| Compound | Symmetry | Case | Method | Remark | Substitutional energy [eV] |
|---|---|---|---|---|---|
| tetragonal Hf4ZrN4 | I4/m, #87 | Hf-site W (WHf), 1 in 16 | PBEsol | - | 2.98 |
| Ti4AuZnC2 | P-6m2 | Si substituting for C, 1 in 8 | HSE06 | doubtful: it includes the strain energy of another functional's geometry | 3.66 |
| tetragonal SrRhGeSi2 | I4mm, #107 | Si-site As (AsSi), 1 in 10 | vdW-DF3-opt1 | doubtful: it includes the strain energy of another functional's geometry | -0.14 |
| tau-manganese aluminum | P4/mmm, #123 | Al-site As (AsAl), 1 in 16 | r2SCAN+rVV10 | - | 0.69 |
| cubic gold | Im-3m, #229 | Zr at a substitutional site (ZrAu), 1 in 32 | PBEsol | doubtful | -1.90 |
| hexagonal Nb3Te4 | P6_3/m, #176 | Nb-site Na (NaNb), 1 in 18 | LDA | doubtful: it includes the strain energy of another functional's geometry | 0.77 |
| monoclinic Ga5Al3As7Sb | Pm, #6 | Al-site In (InAl) (site 1 of 3), 1 in 6 | PBEsol | - | 0.58 |
| WMo3Se6Te2 | Cm | P substituting for Se (site 6 of 6), 1 in 12 | r2SCAN+SOC | doubtful: it includes the strain energy of another functional's geometry | 1.17 |
| hexagonal niobium(IV) selenide | P-6m2, #187 | Nb-site Sr (SrNb) (site 1 of 3), 1 in 12 | OFR2 | doubtful: it includes the strain energy of another functional's geometry | 0.44 |
| triclinic BaCuBiSe3 | P-1, #2 | Cu-site Cd (CdCu), 1 in 6 | r²SCAN | - | 0.36 |
| tetragonal Ti4In2C | I4_1/amd, #141 | Ti-site Nb (NbTi) (13-fold site), 1 in 16 | MACE-MPA-0 (machine-learned potential) | - | 0.37 |
| FeSi-type PtAl | - | Al-site vanadium, 1 in 32 | SevenNet-l3i5 (machine-learned potential) | - | 1.52 |
| A15 Nb3Ir | - | Nb-site Pb (PbNb), 1 in 24 | PBEsol | - | 1.68 |
| Pb3Zr2TiO9 | Cm | Bi substituting for Pb (7-fold site), 1 in 9 | r2SCAN+rVV10 | - | 1.90 |
| tetragonal PtPb2 | I4/mcm, #140 | Pb-site As (AsPb), 1 in 16 | PBEsol | - | 0.31 |
| orthorhombic La2GaAl5 | Amm2, #38 | Ga-site Cd (CdGa), 1 in 4 | HSE06 | - | 0.79 |
| monoclinic Sc3AsTe3 | P2_1/m, #11 | As-site Se (SeAs), 1 in 4 | r²SCAN | - | -0.74 |
| triclinic Ta3Ti2VC6 | P-1, #2 | Ta-site Mo (Mo_Ta) (site 2 of 2), 1 in 6 | r²SCAN | - | 1.49 |
| orthorhombic InGa3Se4 | Pmm2, #25 | Se-site Sb (SbSe) (site 2 of 4), 1 in 16 | PET-OMat-S+D3(BJ) (machine-learned potential) | - | 1.84 |
| ScIn4N5 | Cm | Sn substituting for In (site 4 of 4), 1 in 12 | SCAN+rVV10 | doubtful: it includes the strain energy of another functional's geometry | 0.48 |
| In3Se4 | R-3m | Cu substituting for In (6-fold site), 1 in 12 | r²SCAN | doubtful: it includes the strain energy of another functional's geometry | 0.54 |
| cubic Cu3NiTe4 | P-43m, #215 | Te-site Bi (BiTe), 1 in 16 | LDA | doubtful: it includes the strain energy of another functional's geometry | 0.70 |
| orthorhombic TiNb6Ga | Amm2, #38 | Ti-site Hf (HfTi), 1 in 4 | SOGGA | doubtful: it includes the strain energy of another functional's geometry | 0.17 |
| 1T-hafnium(IV) telluride | - | Hf-site Cd (CdHf), 1 in 9 | r²SCAN | doubtful: it includes the strain energy of another functional's geometry | 3.05 |